Computed values

HSE06 + SOC predicts that holes in RbSn2Br5 [I4/mcm] has a Seebeck coefficient at 900 K (doping 1e+18 per cm³) of 773 μV/K, a Seebeck coefficient at 900 K (doping 1e+19 per cm³) of 575 μV/K, a Seebeck coefficient at 900 K (doping 1e+20 per cm³) of 377 μV/K and a Seebeck coefficient at 900 K (doping 1e+21 per cm³) of 178 μV/K.

HSE06 gives AgIn4GaSe8 [P-42m] an electronic permittivity of 6.75, a refractive index of 2.60, a birefringence of 0.013, a reflectance below the gap of 0.197 and an electronic polarisability of 60.8 Å³ per formula unit.

r2SCAN gives BaGe(BO₃)₂ [R3̄, #148] (at a temperature of 600 K) a cubic forces at classical thermal displacements percent of harmonic of 19, a four phonon percent of heat carrying phonons scattering of 18 and a tunnelling percent of conductivity of 13.

r2SCAN gives zinc blende AlP [F4̄3m, #216] a band gap's slope at 300 K (by thermal expansion) of 0.02 meV/K, a band gap's zero point shift (by thermal expansion) of 9 meV and a band gap's shift at 300 K (by thermal expansion) of 10 meV.

r2SCAN + SOC gives electrons in Ag2InF5 [Cmcm] a Seebeck coefficient at 300 K (doping 1e+18 per cm³) of -410 μV/K, a Seebeck coefficient at 300 K (doping 1e+19 per cm³) of -219 μV/K and a Seebeck coefficient at 300 K (doping 1e+20 per cm³) of -71 μV/K.

r2SCAN + SOC gives positive charge carriers (holes) in Na₂OsO₄ [P6̄2m, #189] (remark: The undoped crystal's own electrons and holes change the coefficient by 10 μV/K or more up to 10¹⁹ per cm³ at 600 K and up to 10²⁰ at 900 K, and the second set's often at heavier doping and lower temperature too. Those values hang on the gap, and on giving electrons and holes the same relaxation time. r2SCAN usually makes a gap too narrow. HSE06 gives these bands a gap of 1.79 eV) a Seebeck coefficient at 900 K (doping 1e+18 per cm³) of 385 μV/K, a Seebeck coefficient at 900 K (doping 1e+19 per cm³) of 386 μV/K, a Seebeck coefficient at 900 K (doping 1e+20 per cm³) of 375 μV/K and a Seebeck coefficient at 900 K (doping 1e+21 per cm³) of 234 μV/K.

r2SCAN predicts that Mg₂MnN₂ [C2/m, #12] (at a temperature of 300 K) has a median free path (heat carriers) of 66 nm, a median speed (heat carriers) of 4.4 km/s and a median lifetime (heat carriers) of 15 ps.

HSE06 + SOC gives holes in K2PbBe2F8 [R-3m] a Seebeck coefficient at 900 K (doping 1e+18 per cm³) of 829 μV/K, a Seebeck coefficient at 900 K (doping 1e+19 per cm³) of 631 μV/K, a Seebeck coefficient at 900 K (doping 1e+20 per cm³) of 432 μV/K and a Seebeck coefficient at 900 K (doping 1e+21 per cm³) of 230 μV/K.

r2SCAN predicts that ZnIrTeO₆ [P3̄1c, #163] has a mean phonon frequency (Zn) of 136 cm-1, a mean phonon frequency (Ir) of 200 cm-1, a mean phonon frequency (Te) of 232 cm-1 and a mean phonon frequency (O) of 467 cm-1.

r2SCAN+rVV10 gives Bi₂Sn₂Te₅ [P3̄m1, #164] a calculated least direct gap of 0.58 eV and a calculated band gap with spin-orbit coupling of 0.00 eV.

r2SCAN+U and HSE06 gives BiNi₂FeO₆ [R3, #146] a strongest infrared line of 432 cm-1, a strongest infrared line's intensity of 1769 km/mol, a total infrared intensity of 7036 km/mol and a highest polar longitudinal frequency of 626 cm-1.

r2SCAN gives Ni₃PdSi₄ [P2₁/m, #11] (at a temperature of 600 K) a frequency below which heat is carried (50%) of 66 cm-1 and a frequency below which heat is carried (90%) of 138 cm-1.

r2SCAN gives ScAlCO [R3̄m, #166] a strongest Raman line of 759 cm-1, a strongest Raman line percent of area of 76, a strongest Raman line efficiency of 4300 ×10⁻⁹ per cm per sr, a total Raman efficiency of 5700 ×10⁻⁹ per cm per sr and a mean electronic permittivity of 7.82.

r2SCAN predicts that KUO₃I [P2₁/m, #11] has a vibrational free energy (50 K) of 45 meV/atom, a vibrational free energy (100 K) of 40 meV/atom, a vibrational free energy (200 K) of 20 meV/atom, a vibrational free energy (298 K) of -10 meV/atom, a vibrational free energy (600 K) of -141 meV/atom and a vibrational free energy (1000 K) of -372 meV/atom.

r2SCAN+rVV10 gives ordered Mg₀.₂₅Hg₀.₇₅Se [P4̄3m, #215] an energy above hull of 37 meV/atom, a cohesive energy of 2.38 eV/atom, a density of 6.93 g/cm³ and a formation energy with spin-orbit coupling of -0.531 eV/atom.

r2SCAN + SOC gives AuAsTe [Pca2₁, #29] (remark: The undoped crystal's own electrons and holes change the coefficient by 10 μV/K or more up to 10¹⁸ per cm³ at 600 K and up to 10¹⁹ at 900 K, and the second set's often at heavier doping and lower temperature too. Those values, of which some even have their sign reversed, hang on the gap, and on giving electrons and holes the same relaxation time. r2SCAN usually makes a gap too narrow. HSE06 gives these bands a gap of 0.72 eV) a undoped carriers of each sign (300 K) of 9.7e+14 per cm³, a undoped carriers of each sign (600 K) of 5e+17 per cm³ and a undoped carriers of each sign (900 K) of 6e+18 per cm³.

r2SCAN gives Sr2(SO3)(SO4) [Cm] a mean on site force constant (Sr) of 111 N/m, a mean on site force constant (S) of 999 N/m and a mean on site force constant (O) of 323 N/m.

r2SCAN predicts that Cu₂MgSiSe₄ [I4̄2m, #121] has a highest polar longitudinal frequency of 431 cm-1.

HSE06 gives the In 3d5/2 photoelectron line of MnInO₃ [P6₃/mmc, #194] a binding energy from the valence band top of 440.81 eV.

r2SCAN+U and HSE06 gives MgNiGa₄O₈ [R3m, #160] (remark: signs depend on the cell's orientation) a piezoelectric stress coefficient (e15) of -0.16 C/m², a piezoelectric stress coefficient (e22) of 0.26 C/m², a piezoelectric stress coefficient (e31) of -0.10 C/m² and a piezoelectric stress coefficient (e33) of 0.32 C/m².

r2SCAN+rVV10 gives Y₇CoI₁₂ [R3̄, #148] (remark: without LO-TO splitting) a highest zone-center phonon frequency of 262 cm⁻¹.

r2SCAN and r2SCAN+rVV10 predicts that K₂InP₂S₇ [C2/m, #12] has an electronic permittivity of 4.22, an ionic permittivity of 3.64, a refractive index of 2.05, a birefringence of 0.273, a reflectance below the gap of 0.119 and an electronic polarisability of 37.6 Å³ per formula unit.

r2SCAN gives ordered W₀.₅Mo₀.₅ [Cmmm, #65] a plasma energy of 7.9 eV, a root mean square Fermi speed of 0.91 ×10⁶ m/s, a states of both spins at Fermi level of 0.46 per eV per atom, an electron phonon coupling lambda of 0.33, a transport electron phonon coupling of 0.32 and a phonon energy below which half of the transport coupling lies of 22 meV.

r2SCAN+rVV10 and r2SCAN predicts that AgInAl₄Te₈ [C2, #5] (remark: signs depend on the cell's orientation) has a piezoelectric stress coefficient (e14) of -0.02 C/m², a piezoelectric stress coefficient (e16) of 0.10 C/m², a piezoelectric stress coefficient (e21) of 0.11 C/m², a piezoelectric stress coefficient (e22) of -0.03 C/m², a piezoelectric stress coefficient (e23) of -0.10 C/m² and a piezoelectric stress coefficient (e25) of -0.02 C/m².